Compound & System & Theory & Remark & Energy of the transition state relative to the neutral passivated site alone and a hole at the valence edge of Si0.75Ge0.25 [eV] \\
\hline
near-interface Si dangling bond with two Si and one O back-bonds at SiO2 on Si-strained Si0.75Ge0.25(001) & 0.7 Å into the Si0.75Ge0.25 from interface 2, total charge +1, reaction: Si-F → bare Si + F in a nearby bond & HISS & one path at one site in one model; more than one step, with one saddle converged; not checked against measurements & 3.15 \\